Within SevenNet-l3i5 (machine-learned potential), Ta₂IrO₆ [P3̄m1] is found to have a G_Hill of 78.72 GPa, a Young's modulus E in the Hill approximation of 208.1 GPa, an elastic stiffness coefficient c11 of 334.6 GPa, an elastic stiffness coefficient c12 of 144.9 GPa, an elastic stiffness coefficient c13 of 163.1 GPa and an elastic stiffness coefficient c33 of 200.4 GPa. Within SevenNet-l3i5 (machine-learned potential), EuAgTeF [P4/nmm] is found to have a G_Hill of 17.42 GPa, a Young's modulus E in the Hill approximation of 46.21 GPa, an elastic stiffness coefficient c11 of 78.33 GPa, an elastic stiffness coefficient c12 of 31.41 GPa, an elastic stiffness coefficient c13 of 33.81 GPa and an elastic stiffness coefficient c33 of 51.77 GPa. ZrNb₃Mo₃Al [R3] was studied in MACE-MPA-0 (machine-learned potential), where its G_Hill equals 54.40 GPa, its Young's modulus E in the Hill approximation equals 147.2 GPa, its elastic stiffness coefficient c11 equals 232.3 GPa, its elastic stiffness coefficient c12 equals 125.3 GPa, its elastic stiffness coefficient c13 equals 142.6 GPa and its elastic stiffness coefficient c33 equals 219.8 GPa. LaZrSbO₆ [P312] was studied in SevenNet-l3i5 (machine-learned potential), where its G_Hill equals 50.07 GPa, its Young's modulus E in the Hill approximation equals 132.1 GPa, its elastic stiffness coefficient c11 equals 233.6 GPa, its elastic stiffness coefficient c12 equals 119.6 GPa, its elastic stiffness coefficient c13 equals 83.64 GPa and its elastic stiffness coefficient c33 equals 129.2 GPa. Within SevenNet-l3i5 (machine-learned potential), Bi₅GeS₄ [I4/m] is found to have a G_Hill of 9.05 GPa, a Young's modulus E in the Hill approximation of 25.74 GPa, an elastic stiffness coefficient c11 of 85.66 GPa, an elastic stiffness coefficient c12 of 42.99 GPa, an elastic stiffness coefficient c13 of 31.19 GPa and an elastic stiffness coefficient c33 of 112.6 GPa. Within rev-vdW-DF2, SnAs4Se7 [P-3m1] is found to have a G_Hill of 29.08 GPa, a Young's modulus E in the Hill approximation of 71.56 GPa, an elastic stiffness coefficient c11 of 105.7 GPa, an elastic stiffness coefficient c12 of 26.61 GPa, an elastic stiffness coefficient c13 of 27.86 GPa and an elastic stiffness coefficient c33 of 48.53 GPa. Within SevenNet-0 (machine-learned potential), zinc fluorozirconate [P3̄1c] (in the unit cell of ZnTiF₆) is found to have a G_Hill of 23.79 GPa, a Young's modulus E in the Hill approximation of 60.36 GPa, an elastic stiffness coefficient c11 of 61.29 GPa, an elastic stiffness coefficient c12 of 25.97 GPa, an elastic stiffness coefficient c13 of 34.94 GPa and an elastic stiffness coefficient c33 of 86.30 GPa. KGaGeO₄ [I4̄] was studied in GGA-PBEsol, where its G_Hill equals 22.39 GPa, its Young's modulus E in the Hill approximation equals 57.74 GPa, its elastic stiffness coefficient c11 equals 104.3 GPa, its elastic stiffness coefficient c12 equals 26.29 GPa and its elastic stiffness coefficient c13 equals 32.31 GPa. Within Stillinger-Weber (force field), ordered Cd₀.₂₅Zn₀.₇₅S₀.₅Se₀.₅ [Pmm2] is found to have a G_Hill of 29.75 GPa, a Young's modulus E in the Hill approximation of 78.22 GPa, a ν_VRH of 0.315, a polycrystalline P-wave velocity of 4.733 km/s, a transverse elastic wave velocity in the polycrystal of 2.462 km/s and a Debye temperature from elastic constants of 290.8 K. CuAgSbO₃ [Pc] was studied in GGA-PBEsol, where its G_Hill equals 22.05 GPa, its Young's modulus E in the Hill approximation equals 60.38 GPa, its ν_VRH equals 0.369, its polycrystalline P-wave velocity equals 3.840 km/s and its transverse elastic wave velocity in the polycrystal equals 1.750 km/s. ordered In₀.₂₅Ga₀.₂₅Al₀.₅Sb [R3m] was studied in SevenNet-l3i5 (machine-learned potential), where its G_Hill equals 15.64 GPa, its Young's modulus E in the Hill approximation equals 41.25 GPa, its elastic stiffness coefficient c11 equals 61.99 GPa, its elastic stiffness coefficient c12 equals 27.95 GPa, its elastic stiffness coefficient c13 equals 24.52 GPa and its elastic stiffness coefficient c33 equals 62.88 GPa. Within PET-OMat-S (machine-learned potential), Co3Ni5B8 [Cm] is found to have a G_Hill of 115.3 GPa, a Young's modulus E in the Hill approximation of 303.4 GPa, a ν_VRH of 0.315, a polycrystalline P-wave velocity of 7.655 km/s, a transverse elastic wave velocity in the polycrystal of 3.976 km/s and a Debye temperature from elastic constants of 664.6 K. Within SevenNet-0 (machine-learned potential), LaGeTaO₆ [P4₂nm] is found to have a G_Hill of 51.59 GPa, a Young's modulus E in the Hill approximation of 139.7 GPa, an elastic stiffness coefficient c11 of 214.3 GPa, an elastic stiffness coefficient c12 of 134.8 GPa, an elastic stiffness coefficient c13 of 103.7 GPa and an elastic stiffness coefficient c33 of 340.5 GPa. Na2Ta2Se3S [P3m1] was studied in PET-OMat-S (machine-learned potential), where its G_Hill equals 41.08 GPa, its Young's modulus E in the Hill approximation equals 102.7 GPa, its elastic stiffness coefficient c11 equals 140.4 GPa, its elastic stiffness coefficient c12 equals 52.64 GPa, its elastic stiffness coefficient c13 equals 31.71 GPa and its elastic stiffness coefficient c33 equals 112.8 GPa. Within MACE-MPA-0 (machine-learned potential), ordered Cd₂Mn₃Te₀.₅S₁.₅Se₃ [Pm] is found to have a G_Hill of 13.81 GPa, a Young's modulus E in the Hill approximation of 37.40 GPa, a ν_VRH of 0.354, a polycrystalline P-wave velocity of 3.688 km/s, a transverse elastic wave velocity in the polycrystal of 1.754 km/s and a Debye temperature from elastic constants of 195.1 K. Within r²SCAN, Mg₃MnO₄ [Pmmm] is found to have a G_Hill of 110.1 GPa, a Young's modulus E in the Hill approximation of 270.3 GPa, a maximum local spin moment of 4.292 μ_B, a ν_VRH of 0.228, a polycrystalline P-wave velocity of 8.726 km/s and a transverse elastic wave velocity in the polycrystal of 5.180 km/s. Ba₅Hf₄O₁₃ [I4/mmm] was studied in MACE-MPA-0 (machine-learned potential), where its G_Hill equals 78.92 GPa, its Young's modulus E in the Hill approximation equals 199.2 GPa, its elastic stiffness coefficient c11 equals 266.7 GPa, its elastic stiffness coefficient c12 equals 76.31 GPa, its elastic stiffness coefficient c13 equals 80.31 GPa and its elastic stiffness coefficient c33 equals 250.2 GPa. TaVW6 [Cmmm] was studied in r²SCAN, where its G_Hill equals 123.1 GPa, its Young's modulus E in the Hill approximation equals 323.4 GPa, its ν_VRH equals 0.314, its polycrystalline P-wave velocity equals 5.081 km/s, its transverse elastic wave velocity in the polycrystal equals 2.647 km/s and its Debye temperature from elastic constants equals 351.6 K. Within r2SCAN+D3(BJ), ZrS2 [P63mc] (on the lattice of ZrSe2) is found to have a G_Hill of 15.70 GPa, a Young's modulus E in the Hill approximation of 35.69 GPa, an elastic stiffness coefficient c11 of 110.1 GPa, an elastic stiffness coefficient c12 of 15.17 GPa and an elastic stiffness coefficient c13 of -1.62 GPa. Sc₃Ni₂Ag [P4/mmm] (in the unit cell of Sc₃Pd₂Ag) was studied in MACE-MPA-0 (machine-learned potential), where its G_Hill equals 32.23 GPa, its Young's modulus E in the Hill approximation equals 82.75 GPa, its elastic stiffness coefficient c11 equals 111.9 GPa, its elastic stiffness coefficient c12 equals 34.57 GPa, its elastic stiffness coefficient c13 equals 42.54 GPa and its elastic stiffness coefficient c33 equals 110.7 GPa. AgTi4 [R-3m] was studied in EAM (force field), where its G_Hill equals 31.94 GPa, its Young's modulus E in the Hill approximation equals 86.38 GPa, its elastic stiffness coefficient c11 equals 157.2 GPa, its elastic stiffness coefficient c12 equals 75.27 GPa, its elastic stiffness coefficient c13 equals 60.67 GPa and its elastic stiffness coefficient c33 equals 169.4 GPa. Mg2ScAg [I4/mmm] was studied in PET-OMat-S (machine-learned potential), where its G_Hill equals 21.89 GPa, its Young's modulus E in the Hill approximation equals 57.60 GPa, its elastic stiffness coefficient c11 equals 100.7 GPa, its elastic stiffness coefficient c12 equals 18.77 GPa, its elastic stiffness coefficient c13 equals 43.61 GPa and its elastic stiffness coefficient c33 equals 59.37 GPa. Within MACE-MPA-0 (machine-learned potential), LaPd₆Sb [P4/mmm] is found to have a G_Hill of 38.24 GPa, a Young's modulus E in the Hill approximation of 104.4 GPa, an elastic stiffness coefficient c11 of 176.5 GPa, an elastic stiffness coefficient c12 of 101.6 GPa, an elastic stiffness coefficient c13 of 109.9 GPa and an elastic stiffness coefficient c33 of 171.1 GPa. Ba₂AcLaO₄I₂ [Cm] was studied in MACE-MPA-0 (machine-learned potential), where its G_Hill equals 15.26 GPa, its Young's modulus E in the Hill approximation equals 39.26 GPa, its largest normal-mode wavenumber at the simulation cell's Brillouin-zone center equals 500.1 cm-1, its energy per atom referenced to the Amm2-ordered phase with 53% unlike pairs equals 2.263 meV per atom, its ν_VRH equals 0.286 and its polycrystalline P-wave velocity equals 2.980 km/s.